We ran r2SCAN on Ca2PSb2 (Immm) and found that its density is 4.495 g/cm3, its mean NN distance is 2.929 Å, its unit-cell parameter a is 3.741 Å, its b-axis lattice constant is 7.870 Å, its lattice parameter c is 8.899 Å and its average nearest-neighbor distance at the 8-coordinate P site is 2.934 Å. We ran PBEsol on intermetallic LaTi2Mn3 (P4/mmm) and found that its density is 7.061 g/cm3, its mean NN distance is 2.648 Å, its unit-cell parameter a is 3.016 Å, its lattice parameter c is 10.33 Å and its average nearest-neighbor distance at the 14-coordinate La site is 3.177 Å. We ran PBEsol on the neodymium copper phosphide NdCuP2 (I-4m2) and found that its density is 6.314 g/cm3, its mean NN distance is 2.431 Å, its unit-cell parameter a is 3.926 Å, its lattice parameter c is 9.204 Å and its average nearest-neighbor distance at the 12-coordinate Nd site is 3.001 Å. When intermetallic ScRhIn5 (P4/mmm) is calculated with r2SCAN, the density is 7.866 g/cm3, the mean NN distance is 2.847 Å, the unit-cell parameter a is 4.570 Å, the lattice parameter c is 7.297 Å and the average nearest-neighbor distance at the 8-coordinate Rh site is 2.730 Å. When InAl3GaBAs6 (Cm) is calculated with r2SCAN, the density is 4.541 g/cm3, the mean NN distance is 2.346 Å, the unit-cell parameter a is 20.68 Å, the b-axis lattice constant is 3.942 Å, the lattice parameter c is 6.513 Å and the β (conventional cell) is 90.19 °. We ran PBEsol on Na4Ni5Pd (Cm) and found that its density is 4.722 g/cm3, its mean NN distance is 2.537 Å, its unit-cell parameter a is 6.182 Å, its b-axis lattice constant is 9.171 Å, its lattice parameter c is 6.183 Å and its β (conventional cell) is 99.30 °. When ordered ZrS2Br1.5Cl0.5 (P1) is calculated with r2SCAN+D3(BJ), the density is 3.776 g/cm3, the mean NN distance is 2.409 Å, the unit-cell parameter a is 6.664 Å, the b-axis lattice constant is 6.839 Å, the lattice parameter c is 7.135 Å and the average nearest-neighbor distance at the 8-coordinate Zr site is 2.666 Å. We ran r2SCAN on ZrNi2Cu3 (P6/mmm) and found that its density is 8.447 g/cm3, its mean NN distance is 2.453 Å, its unit-cell parameter a is 4.736 Å, its lattice parameter c is 4.040 Å and its average nearest-neighbor distance at the 8-coordinate Cu site is 2.404 Å.